DFT results

formula, symmetry, case, method, remark, result, measured
rhombohedral AlP₃, R-3m, "(10-11)-oriented surface, 10.2 Å film", PET-OMAD-S (machine-learned potential), -, surface energy 0.59 J/m², -
NiO₂, -, "F-on-O substitution in a sheet, 1 in 24", DFT-PBEsol, -, ionization energy 7.11 eV, -
anti-CdI2-type Ti₂O, -, "Al-on-Ti substitution, 1 in 18", r²SCAN+SOC, -, density of states within about 0.4 eV of the Fermi level 0.336 states/eV per atom, -
monoclinic Ca₂BiF, P2₁/c, "(100)-oriented surface, 8.8 Å film", DFT-PBEsol, -, calculated smallest direct gap 0.830 eV, -
orthorhombic Ti₃Pd₄Al, Pmma, "neutral Ti vacancy (site 3 of 3), 32-atom cell, from the pure elements", SevenNet-l3i5 (machine-learned potential), -, formation energy 1.30 eV, -
CdCl2-type CdBr₂, -, "two-dimensional structure, 3 layers", r²SCAN+D3(BJ), -, calculated band gap 3.62 eV, bulk CdBr2 (R-3m): band gap 4.47 eV
monoclinic Y₄SiPSe₂, P2/m, -, TM, -, density of states within about 0.4 eV of the Fermi level 0.247 states/eV per atom, -
monoclinic ordered Si₀.₅Ge₀.₄Sn₀.₁, Cm, "neutral Sn-on-Ge antisite (next to 2 Ge, 1 Si and 1 Sn), 30-atom cell", LC-ωPBE, -, calculated widest gap near the Fermi level 4.705 eV; calculated gap between filled and empty levels 4.705 eV, -
rhombohedral Mg₄Ag₃, R-3, "neutral Ag-on-Mg antisite (next to 6 Ag and 2 Mg), 28-atom cell", DFT (r2SCAN), -, mean outward shift of the defect site's first shell of neighbours -0.019 Å; largest shift of a host atom 0.116 Å, -
L12 TaCo₃, -, "Bi-on-Ta substitution, 1 in 8", rev-vdW-DF2, doubtful: it includes the strain energy of another functional's geometry, substitution energy 3.05 eV, -
AgCd2GaS4, Pmn21, "Ti substituting for Ga, 1 in 4", N12, doubtful, calculated widest gap near the Fermi level 1.621 eV, "undoped AgCd2GaS4 (orthorhombic, Pmn21): optical gap 2.15 eV (300 K)"
monoclinic Bi₃PS₃, P2₁/m, -, DFT (r2SCAN), doubtful, hole mass (harmonic mean over directions) 0.121 m_e, -
orthorhombic Ga₄PAsSb₂, Amm2, "neutral Ga vacancy (next to 1 As, 1 P and 2 Sb), 32-atom cell, from the pure elements", r²SCAN+D4, doubtful, formation energy 2.69 eV, -
monoclinic CsK₃Mg₂Pb₂, Pm, "Tl-on-Pb substitution (7-fold site), 25% Tl", DFT (r2SCAN), -, calculated gap between filled and empty levels 0.000 eV, -
chalcopyrite ZnGeN₂, -, "(110)-oriented surface, 6.4 Å film", hybrid DFT (HSE06), -, electron affinity 3.83 eV, -
HfPd2P2, P-3m1, "neutral Hf-on-P antisite, 30-atom cell", DFT-PBEsol, -, density of states within about 0.4 eV of the Fermi level 0.469 states/eV per atom, -
tetragonal Pd₂AuSn, P4/mmm, "Cd-on-Sn substitution, 1 in 8", DFT (r2SCAN), -, lattice constant a 4.161 Å; lattice constant c 3.874 Å; mean distance from the doped site to its 12 nearest neighbours 2.890 Å; change in volume per atom -0.362 %, -
monoclinic FeAsTe, P2₁/c, "(010)-oriented surface, 9.1 Å film", hybrid DFT (HSE06), -, electron affinity 4.76 eV, -
SrGe2Br6, C2/m, -, r²SCAN+rVV10, -, lattice constant a 17.20 Å; lattice constant b 4.177 Å; lattice constant c 8.035 Å; density 4.139 g/cm³; mean distance to the nearest neighbour 2.825 Å; β of the conventional cell 98.20 °, -
rhombohedral Au₂In₂SnBi, R3m, "(11-20)-oriented surface, 9.3 Å film", vdW-DF3-opt2, -, calculated band gap 0.00 eV, -
HfTiCr4, F-43m, "neutral Hf-on-Cr antisite, 24-atom cell, from the pure elements", SCAN, doubtful: it includes the strain energy of another functional's geometry, formation energy 1.25 eV, -
ScAgSe2, P212121, "(100) surface, 9.9 Å film", r²SCAN+D3(BJ), -, ionization energy 5.51 eV, -
tetragonal FeNiCu₂, P4mm, -, DFT-PBEsol, -, lowest optical phonon at the zone centre (negative if imaginary) 142.2 cm⁻¹, -
Ca3Sn, P63/m, "(10-10) surface, 12.4 Å film", DFT (r2SCAN), -, density of states within about 0.2 eV of the Fermi level 0.393 states/eV per atom, -